formula & symmetry & system & functional & result \\
\hline
Al₃Ga₃As₅Sb & P3m1 & biaxially strained by -1% in the (0001) plane & PBEsol & lattice constant a 4.023 Å; lattice constant c 20.00 Å; density 4.658 g/cm³; mean distance to the nearest neighbour 2.462 Å; shortest distance from Al to its first shell of neighbours 2.459 Å; longest distance from Al to its first shell of neighbours 2.461 Å \\
GeSiAs₂O & Cc & biaxially strained by -3.6% in the (100) plane & PBEsol & lattice constant a 10.63 Å; lattice constant b 6.114 Å; lattice constant c 5.877 Å; density 4.635 g/cm³; mean distance to the nearest neighbour 1.988 Å; shortest distance from As to its first shell of neighbours 2.376 Å \\
NbTa₃TiC₅ & R3m & - & PBE & lattice constant a 3.152 Å; lattice constant c 38.50 Å; density 11.18 g/cm³; mean distance to the nearest neighbour 2.221 Å; shortest distance from C to its first shell of neighbours 2.194 Å; longest distance from C to its first shell of neighbours 2.247 Å \\
Sn₂NiCu₅ & Amm2 & - & r2SCAN & lattice constant a 4.276 Å; lattice constant b 5.389 Å; lattice constant c 9.569 Å; density 9.245 g/cm³; mean distance to the nearest neighbour 2.577 Å; shortest distance from Cu to its first shell of neighbours 2.523 Å \\